First-principles data

Within PBEsol, tetragonal WZnAl2 (I-4m2, No. 119) ((001)-plane biaxial strain: +1%) is found to have a lowest optical phonon at the zone centre (negative if imaginary) of 137.0 cm⁻¹.
Within MACE-MPA-0 (machine-learned potential), rhombohedral LaAuO3 (R-3c, No. 167) is found to have a lowest optical phonon at the zone centre (negative if imaginary) of -175.4 cm⁻¹.